When a Ga atom (bonded to 3 N at 1.98 to 2.11 Å and 1 Ga at 2.68 Å; 1.8 Å from the defect's centre; 5.9 Å into the Al0.25Ga0.75N from the interface at the Ga face (0001) of Al0.25Ga0.75N) at an N vacancy (charge -1; 6.1 Å into the Al0.25Ga0.75N from the interface at the N face (000-1) of Al0.25Ga0.75N) in a stack of Al2O3 on Al0.25Ga0.75N(0001) is calculated with HSE06 ΔSCF (remark: atoms' shifts narrowly missed their lab check; one small model of the interface; the glass has partly ordered), the ΔBE(Ga 2p) vs. the interior average of defect-free Al$_{0.25}$Ga$_{0.75}$N is -0.87 eV.
When the gas-phase reaction AsH2Me → AsH + CH4 is calculated with PBE0-D3(BJ) (remark: not checked against measurements; the products need a change of spin), the enthalpy of activation, ΔH‡, at T = 298 K for one step is 201.9 kJ/mol and the molar entropy of activation for one step at 298 K and 1 bar is 6 J/(mol K).
We ran PBE0-D3(BJ)//ωB97X-D3(BJ) on the gas-phase ligand exchange WH2Cp2 + AlCl3 → WH2CpCl + AlCpCl2 (remark: not checked against measurements; DFT didn't confirm the whole path) and found that its ΔH$_{TS}$ (298 K, singlet, step 1 of 2, vs. separated reactants) is 35.0 kJ/mol.
When the reaction Si2H5* → SiH2* + SiH3* (decomposition of an adsorbed fragment; the group's SiH3 moves to a surface Ge atom that is three or more bonds from its site, and its Si atom bonds to a surface Ge atom that is two bonds from its site) at the two atoms of one dimer (Ge-Si2H5 and Ge-H) on Si(001) 2×1 surface with the first layer replaced by Ge, without co-adsorbates (slab model with a 2.36 nm² lateral cell) is calculated with r²SCAN+rVV10 (remark: this method missed its lab check on barriers; a lower path may exist; a state with two lone dangling bonds may have a lower, spin-polarized form), the E$_{act}$ is 2.24 eV and the reverse activation energy is 2.13 eV.
We ran CCSD(T)//ωB97X-D3(BJ) on the gas-phase dissociative ionization e⁻ + Zn(NMe2) → Zn⁺ + NMe2 + 2 e⁻ (remark: not checked against measurements) and found that its 0 K thermochemical limit for the reaction is 9.90 eV.
We ran r²SCAN on interstitial C at the coincidence interface of Al-terminated θ-CuAl2(001) with TiN(001) (most stable site, one solute atom per 0.72 nm², matched at 1:4 surface cells, rotated by 0°, TiN strained by 0.3% and 0.3%) (remark: an idealized interface, with no sites tried inside the TiN) and found that its shortest C-Al distance from the solute is 2.05 angstrom, its shortest C-Ti distance from the solute is 2.15 angstrom, its Q$_{Bader}$(C solute) is -2.89 e and its volume of the Voronoi polyhedron around the C solute is 9.8 Å3.
When the F$_{i}$–C$_{O}$ center in monoclinic HfO$_{2}$ [P2$_{1}$/c, No. 14] (charge 0, spin 1/2, on the O site with 3 Hf at a mean 2.08 Å, about C1 symmetry, nucleus: Hf with 7 O at 2.04 to 2.22 Å, 3.29 Å from the atom with the most spin) is calculated with PBEsol on HSE06 geometries (remark: a lower, rearranged state exists; the isotropic part lacks core polarization), the Hf-177 isotropic HFCC is 37.2 MHz and the axial hyperfine constant b of hafnium-177 with A∥ = a + 2b is 2.19 MHz.
When the aqueous cleavage of the Si-N bond of Si(OH)3-NH2 (a cluster model of silicon nitride) by F⁻ (1 further explicit water, etchant at 1 mol/L, associative path) is calculated with ωB97M-V/SMD//B3LYP-D4 (remark: this method missed its lab check; with so few waters the separated reactants lie too high, so the etchant seems too reactive), the ΔG(TS4) vs. separated reactants (Si–N cleavage, 25 °C) is -0.7 kJ/mol and the G(product complex) − G(separated reactants) at 25 °C is -42.5 kJ/mol.
We ran r²SCAN+rVV10 on the reaction Hf(NMe2)4 → Hf(NMe2)3* + NMe2* (Hf(NMe2)4 = tetrakis(dimethylamido)hafnium) at a full inhibitor layer of ethanol (bound by EtOH + OH* → C2H5O* + H2O; 3.4 per nm²), less one molecule per cell, on OH-terminated a-MoO$_{3}$ (4.1 OH/nm²) as a model for molybdenum native oxide (1.46 nm² of surface per supercell) (remark: not checked against measurements; from a constrained structure, not a true saddle; one patch of a glass that a learned potential made) and found that its transition-state level, with the zero of energy at the separated reactants is -1.68 eV and its shift of the transition-state energy by the inhibitor, inhibited less uninhibited surface, each at its best site is -0.43 eV.
We ran PBE0-D3(BJ)//ωB97X-D3(BJ) on the gas-phase dissociative ionization e⁻ + ICl2 → ICl⁺ + Cl + 2 e⁻ (remark: not checked against measurements) and found that its 0 K thermochemical limit for the reaction is 10.99 eV.
When an intermediate of the gas-phase ligand exchange MoOCl3 + AlH3 → MoH(O)Cl2 + AlH2Cl (doublet, with both the old and the new bonds) is calculated with PBE0-D3(BJ)//ωB97X-D3(BJ) (remark: not checked against measurements), the relative enthalpy ΔH at 298 K (isolated reactants taken as zero) is -154.1 kJ/mol.
We ran r²SCAN on an O atom (bonded to 2 In and 2 Zn; 3.80 Å from the defect) at interstitial H (charge +1; as a hydroxyl; nearest metals Ga at 2.3 Å, Zn at 2.6 Å, In at 2.8 Å, In at 2.9 Å and In at 3.0 Å) in glassy InGaZnO$_{4}$ (remark: not checked against measurements; a learned potential made the glass; includes a lasting rearrangement of the glass; without the cell's charged background, about 0.2 eV higher per unit of positive charge; with the core hole its sign may differ) and found that its O 1s binding energy shift in the initial-state approximation, relative to the O mean in the pristine film is -0.51 eV and its ΔE$_{B}$(O 1s, initial state) with respect to the same site in the defect-free cell is -0.43 eV.
When the gas-phase ligand exchange Si(CH3)3(N(CH3)2) + SiH2Cl2 → SiCl(CH3)3 + SiH2ClN(CH3)2 is calculated with PW6B95-D3(BJ)//ωB97X-D3(BJ) (remark: not checked against measurements), the enthalpy of activation at 298 K (singlet pathway, from separated reactants) is 70.1 kJ/mol.
We ran ωB97M-V/SMD//B3LYP-D4 on the aqueous oxidation of the Si-C bond of Si(OH)3-CH2SiH3 (a cluster model of SiC or SiCO) by H2O2 (3 extra explicit H2O, [etchant] = 1 M, multistep oxidation pathway) (remark: this method missed its lab check) and found that its largest free energy barrier at 25 °C measured from the reactants or any preceding minimum is 164.3 kJ/mol, its base-10 logarithm of the per-bond Eyring rate in s⁻¹ at 25 °C and an etchant concentration of 1 mol L⁻¹ is -16.0 and its common logarithm of the per-bond second-order rate constant k$_{2}$ in L mol⁻¹ s⁻¹ (Eyring theory, 25 °C, infinite dilution) is -16.0.
When the reaction SiCl2* → SiCl* + Cl* (decomposition of an adsorbed fragment; the group's Cl moves to a surface Ge atom that is bonded to its site) bridging neighbouring atoms of two dimers in one row (Ge and Ge) on Ge(001)-(2×1), bare except at the reaction site (slab model with a 2.56 nm² lateral cell) is calculated with transition-state theory on HSE06-D3(BJ)//r²SCAN+rVV10 (remark: r2SCAN+rVV10 missed its lab check on barriers), the log10(k/s⁻¹) at 300 °C is 6.6, the log10(k/s⁻¹) at 400 °C is 7.5 and the log10(k/s⁻¹) at 500 °C is 8.2.
We ran r²SCAN on a Ga atom (bonded to 4 O; 3.66 Å from the defect) at an O vacancy holding one H (charge -1; as H on metal; the missing O was bonded to 1 In, 1 Ga and 2 Zn; nearest metals Zn at 1.4 Å, Ga at 1.6 Å, Zn at 2.3 Å, In at 2.4 Å and Ga at 3.4 Å) in amorphous 1:3:2 indium-gallium-zinc oxide (remark: such values missed their lab check; a learned potential made the glass; it may ionize in a larger cell; metals trap two of the electrons, and in HSE06 such forms are almost never as stable as charge +1) and found that its ⁷¹Ga quadrupolar coupling constant C_Q is 20.1 MHz and its EFG tensor asymmetry is 0.56.
When an O vacancy with added 2 H near the interface of amorphous HfO2 on amorphous InGaZn4O7 (1.0 Å into the amorphous HfO2 from interface 1) is calculated with HSE (remark: one site in one model; one charge is only metastable; the passivant doesn't stay bonded at the defect; the defect moves or rebonds away from this site; its depth differs with its charge; this method missed its lab check), the Fermi level above the amorphous InGaZn$_{4}$O$_{7}$ VBM at which charge states +4 and 0 have equal formation energy is 3.25 eV.
When the aqueous cleavage of the Si-Si bond of SiH(GeH3)(SiH3)-SiH3 (a cluster model of SiGe) by HF2⁻ (3 further explicit waters, etchant at 1 mol/L, associative path) is calculated with ωB97M-V/C-PCM//B3LYP-D4 (remark: this method missed its lab check), the largest free energy barrier at 25 °C measured from the reactants or any preceding minimum is 126.0 kJ/mol and the base-10 logarithm of the per-bond Eyring rate in s⁻¹ at 25 °C and an etchant concentration of 1 mol L⁻¹ is -9.3.
When bcc-W(110)/Cl/bcc-W(110) with an interfacial Cl areal density of 3.5 nm⁻² (bottom-up layer sequence, 0° between close-packed rows) is calculated with r²SCAN (remark: an idealized interface; a lower structure may exist), the Bader charge transfer per unit area, Cl (positive when the Cl donates electrons) is -2.7 e/nm².
When the gas-phase reaction BH2(NHtBu) → BH2(NH2) + Me2C=CH2 is calculated with PBE0-D3(BJ) (remark: not checked against measurements), the heat of reaction at 298 K (ΔH, negative if exothermic) is 73.3 kJ/mol and the ΔS of reaction at T = 298 K and p = 1 bar is 171 J/(mol K).
We ran ωB97M-V//r²SCAN+rVV10 on bis(tert-butylimido)bis(dimethylamido)molybdenum adsorbed on a full inhibitor layer of butylphosphonic acid (bound by BuPO3H2 + OH* → PC4H10O3* + H2O; 5.4 per nm²), less one molecule per cell, on OH-terminated amorphous Al$_{2}$O$_{3}$ (7.2 OH nm⁻²) (1.11 nm² of surface per supercell) (remark: not checked against measurements; crowded by its periodic images; one patch of a glass that a learned potential made; the reference layer relaxed to a lower form; the slab has a lower form) and found that its molecular ΔE$_{ads}$ (negative for binding) is -1.07 eV.
When a Cl atom (in ClH2Si; bonded to Si) of reacted SiH2Cl2 (split into ClH2Si (on O) and Cl (on Mo)) on Mo(110) surface with a 1/2 ML (2×1) oxygen overlayer in threefold sites (adsorbed at an areal density of 0.89/nm²) is calculated with PBEsol ΔSCF on r²SCAN+rVV10 geometries (remark: not checked against measurements; other products may be lower), the Cl 2p3/2 binding energy plus the adsorbate-free surface's work function minus the 2p3/2 binding energy of Cl bonded to Si in gaseous SiH$_{2}$Cl$_{2}$ is -1.32 eV.
When one Zn adatom on free-standing monolayer 1H-MoS$_{2}$ with a 21.8° pentagon-heptagon tilt boundary containing Mo-Mo bonds (at the saddle point for penetration through the sheet) is calculated with r²SCAN+rVV10 (remark: the spin state depends on the k-mesh), the site-projected moment of Zn (Hirshfeld scheme) is 0.00 μ_B and the total magnetic moment is 2 μ_B.
When Ti_6 cluster on the clean TiC(100) surface (most stable structure that is 3D or stands on the surface) is calculated with r²SCAN+rVV10, the minimum Ti-Ti interatomic distance in the cluster is 2.50 angstrom, the d$_{min}$ to surface C is 2.05 angstrom, the sum of the Bader charges of the cluster atoms is 2.94 e, the total Hirshfeld spin moment of the cluster is 1.2 μ_B and the adhesion energy from a single-point free-cluster reference at the supported geometry (positive if bound) is 13.13 eV.
We ran RPBE-D3//r²SCAN+rVV10 on adsorbed HfCl$_{4}$ on β-Si$_{3}$N$_{4}$(0001) with surface Si–H and NH densities of 6.0 and 6.0 nm⁻² (0.67 intact molecules per nm²) (remark: not checked against measurements) and found that its adsorption energy, defined as E(adsorbate/surface) − E(surface) − E(free adsorbate) is -0.67 eV.
When the reaction CH3CH2OH* → CH3CH2O* + H* on Ru(0001) precovered with 1.3 PhEt per nm² (1.59 nm² cell, PhEt: ethylbenzene) is calculated with r²SCAN+rVV10//rev-vdW-DF2 (remark: not checked against measurements), the energy change of the surface reaction, each species adsorbed on its own is -0.74 eV.
When NO adsorbed on θ-CuAl$_{2}$(001) with Al termination is calculated with detailed balance with unit sticking on optB88-vdW//rev-vdW-DF2 (remark: the same calculation in rev-vdW-DF2 missed its lab check on binding energies; some starts fell apart, so it may be short-lived), the log10 k$_{des}$ (s⁻¹) at 200 °C is -19.6, the log10 k$_{des}$ (s⁻¹) at 300 °C is -13.3 and the log10 k$_{des}$ (s⁻¹) at 400 °C is -8.8.
We ran ωB97X-D3(BJ) on gaseous TiCl2Br2⁺ (doublet, cation of: dibromodichlorotitanium) and found that its centre-to-ligand Ti–Cl distance is 2.104 angstrom, its centre-to-ligand Ti–Br distance is 2.373 angstrom, its θ_Br-Ti-Br is 76 deg, its angle subtended at Ti by Br and Cl is 115 deg and its θ_Cl-Ti-Cl is 115 deg.
When the second transition state in the aqueous cleavage of the Si-C bond of Si(OSiH3)3-CH3 (a cluster model of a low-k organosilicate) by water (helped by NH3) (3 further explicit waters, etchant at 1 mol/L, associative path; at this point: Si-C breaks and H transfer) is calculated with B3LYP-D4/C-PCM, the r(Si–C_leaving) is 2.555 angstrom and the magnitude of the imaginary frequency ν‡ is 796 cm^-1.
We ran LAK on r²SCAN geometries on an O atom (bonded to 1 In and 2 Ga; 3.10 Å from the defect) at an O vacancy holding one H (charge -1; as H on metal; the missing O was bonded to 3 In and 1 Ga; nearest metals In at 2.0 Å, Ga at 2.1 Å, In at 2.2 Å, In at 2.4 Å and Ga at 3.2 Å) in amorphous In-Ga oxide (In:Ga = 1:1) (remark: such values missed their lab check; a learned potential made the glass; it may ionize in a larger cell; metals trap two of the electrons, and in HSE06 such forms are almost never as stable as charge +1) and found that its oxygen-17 quadrupolar coupling C_Q is 5.36 MHz.
When CH$_{2}$C(ads) → CHC(ads) + H(ads) on the Ni(111) surface is calculated with optB88-vdW//rev-vdW-DF2 (remark: the same calculation in rev-vdW-DF2 missed its lab check), the E$_{a}$ from the adsorbed reactant is 0.96 eV.
When Si in place of one Al atom 2.9 Å below the Al-terminated NiAl(100) surface is calculated with BEEF-vdW on rescaled rev-vdW-DF2 geometries (remark: the same calculation in rev-vdW-DF2 missed its lab check on pure metals; the clean slab may be magnetic), the Si_Al defect formation energy with chemical potentials from solid Si and solid Al is 0.54 eV.